the gas-phase dissociation TaCl4(NSi2H6)⁻ → TaCl3(NSi2H6) + Cl⁻ by ωB97M-V//ωB97X-D3(BJ) (remark: not checked against measurements) -> dissociation energy at 0 K 2.69 eV